DFT results

We ran PBEsol on HSE06 geometries on O on C's site next to a vacancy of C in 4H-SiC [P63mc] (4H polytype, charge -1, spin 1/2, on the hexagonal site of C and the quasi-cubic site of C, about Cs symmetry, nucleus: C with 4 Si at 1.88 to 1.97 Å, 4.01 Å from the atom with the most spin, mean of 2 alike) and found that its isotropic ¹³C hyperfine coupling a is 31.7 MHz, its axial ¹³C hyperfine coupling b (A∥ = a + 2b) is 2.18 MHz and its net spin on the atom (in its Voronoi cell) is 0.033 electrons.

We ran HSE on Cl on C's site in C [Fd-3m] (charge -2, spin 1/2, about Cs symmetry, nucleus: C with 4 C at 1.54 to 1.56 Å, 2.55 Å from the atom with the most spin, mean of 2 alike) and found that its isotropic ¹³C hyperfine coupling a is 12.1 MHz, its axial ¹³C hyperfine coupling b (A∥ = a + 2b) is 1.06 MHz, its net spin on the atom (in its Voronoi cell) is 0.009 electrons, its net s spin on the atom (in its PAW sphere) is 0.002 electrons and its net p spin on the atom (in its PAW sphere) is 0.005 electrons.